Calculated properties

Task: estimate the Meep, on r2SCAN result for gold.
Answer: photomask dense-line image contrast 99.4 % and two-pitch best-focus delta of the mask 6.4 nm

Q: What does Meep, on r2SCAN give for La3OsSi2 (Pnma)?
A: The photomask dense-line image contrast is 94.2 % and the two-pitch best-focus delta of the mask is 9.5 nm.